Simulation summary

hexagonal La2O3(11-20) surface, film 9.8 angstroms in thickness; PBE; ionization potential (IP) 3.84 eV
SnGeS2Se2 [Pm], sheet, 1 layer; PBE+D3(BJ) (remark: doubtful); ionization potential (IP) 5.76 eV
Bi3SbTeSe5, two-dimensional crystal; PBE; ionization potential (IP) 5.65 eV
hexagonal In2SeS [P6_3mc], two-dimensional crystal, N = 3 layers; r²SCAN (remark: doubtful); ionization potential (IP) 6.20 eV
tetragonal MgCdTe2(110) surface [I-42d], film 4.6 angstroms in thickness; HSE06@PBE; ionization potential (IP) 6.10 eV
LiF(001) surface, film 9.8 angstroms in thickness; LDA; ionization potential (IP) 8.04 eV [measured: LiF (Fm-3m): ionisation energy = 12 eV (photoemission threshold, Eg + Ea)]
HfSSe [P3m1], sheet, 2 layers; PBE (remark: doubtful); ionization potential (IP) 5.86 eV
monoclinic YNbO4(100) surface [P2_1], film 15.3 angstroms in thickness; HSE03; ionization potential (IP) 7.71 eV